Simulation summary

At the DFT-r2SCAN level, BeGa2S4 (space group I-4, tetragonal) shows a highest vibration at Γ, without the longitudinal shift of 540 cm⁻¹, a scattering efficiency of the strongest Raman line between 120 and 400 cm⁻¹ of 747.7 10⁻⁹ per cm and steradian, a scattering efficiency of all the Raman lines between 120 and 400 cm⁻¹, longitudinal ones aside of 1972.7 10⁻⁹ per cm and steradian and a share of the strongest Raman line between 120 and 400 cm⁻¹ in the spectrum's area of 37 %.

At the DFT-r2SCAN level, Hf6Be16B7 (space group Fm-3m, cubic) shows a highest vibration at Γ, without the longitudinal shift of 730 cm⁻¹, a lowest optical vibration of 33 cm⁻¹ and a root-mean-square frequency of the vibrations of 418 cm⁻¹.